First-principles data

Al3Cu4InLa2 in P-4m2, No. 115 / r²SCAN / volume-normalized absorption cross section of a small nanosphere in water (400–700 nm): 23 μm²/μm³ / volume-normalized absorption cross section of a small nanosphere in water (700–1350 nm): 6.6 μm²/μm³
Al3Ca2Pd in R-3m, No. 166 / r²SCAN / volume-normalized absorption cross section of a small nanosphere in water (400–700 nm): 28 μm²/μm³ / volume-normalized absorption cross section of a small nanosphere in water (700–1350 nm): 4.9 μm²/μm³
Rh7Sn in Fm-3m, No. 225 / r²SCAN / volume-normalized absorption cross section of a small nanosphere in water (400–700 nm): 12 μm²/μm³ / volume-normalized absorption cross section of a small nanosphere in water (700–1350 nm): 2.2 μm²/μm³
Pt2RhTa in Amm2, No. 38 / r²SCAN / volume-normalized absorption cross section of a small nanosphere in water (400–700 nm): 6.9 μm²/μm³ / volume-normalized absorption cross section of a small nanosphere in water (700–1350 nm): 2.6 μm²/μm³
Ba4Zn3Si5 in P-6m2 / r²SCAN / volume-normalized absorption cross section of a small nanosphere in water (400–700 nm): 17 μm²/μm³ / volume-normalized absorption cross section of a small nanosphere in water (700–1350 nm): 7.6 μm²/μm³
BaGa3In in I4mm, No. 107 / r²SCAN / volume-normalized absorption cross section of a small nanosphere in water (400–700 nm): 12 μm²/μm³ / volume-normalized absorption cross section of a small nanosphere in water (700–1350 nm): 4.7 μm²/μm³
Y3Rh2In3 in P-62m / r²SCAN / volume-normalized absorption cross section of a small nanosphere in water (400–700 nm): 20 μm²/μm³ / volume-normalized absorption cross section of a small nanosphere in water (700–1350 nm): 4.9 μm²/μm³
Hf3Co2Ir in P4/mmm / r²SCAN / volume-normalized absorption cross section of a small nanosphere in water (400–700 nm): 11 μm²/μm³ / volume-normalized absorption cross section of a small nanosphere in water (700–1350 nm): 8.0 μm²/μm³
CoEuH6La in F-43m, No. 216 / r²SCAN / volume-normalized absorption cross section of a small nanosphere in water (400–700 nm): 14 μm²/μm³ / volume-normalized absorption cross section of a small nanosphere in water (700–1350 nm): 7.3 μm²/μm³
N3Sc4Si in P63/mmc, No. 194 / r²SCAN / volume-normalized absorption cross section of a small nanosphere in water (400–700 nm): 22 μm²/μm³ / volume-normalized absorption cross section of a small nanosphere in water (700–1350 nm): 8.5 μm²/μm³
GaNb14W in P4/mmm, No. 123 / r²SCAN / volume-normalized absorption cross section of a small nanosphere in water (400–700 nm): 13 μm²/μm³ / volume-normalized absorption cross section of a small nanosphere in water (700–1350 nm): 3.3 μm²/μm³
AlSiZr2 in Pmmn, No. 59 / r²SCAN / volume-normalized absorption cross section of a small nanosphere in water (400–700 nm): 14 μm²/μm³ / volume-normalized absorption cross section of a small nanosphere in water (700–1350 nm): 6.0 μm²/μm³
Pd2Au4Bi3 in C2/m / r²SCAN / volume-normalized absorption cross section of a small nanosphere in water (400–700 nm): 13 μm²/μm³ / volume-normalized absorption cross section of a small nanosphere in water (700–1350 nm): 4.9 μm²/μm³
BBaPt2 in Ima2, No. 46 / r²SCAN / volume-normalized absorption cross section of a small nanosphere in water (400–700 nm): 21 μm²/μm³ / volume-normalized absorption cross section of a small nanosphere in water (700–1350 nm): 6.7 μm²/μm³
CoHfPtRh in Pmmm, No. 47 / r²SCAN / volume-normalized absorption cross section of a small nanosphere in water (400–700 nm): 8.0 μm²/μm³ / volume-normalized absorption cross section of a small nanosphere in water (700–1350 nm): 4.2 μm²/μm³
InMg3Y4 in R-3m, No. 166 / r²SCAN / volume-normalized absorption cross section of a small nanosphere in water (400–700 nm): 17 μm²/μm³ / volume-normalized absorption cross section of a small nanosphere in water (700–1350 nm): 5.9 μm²/μm³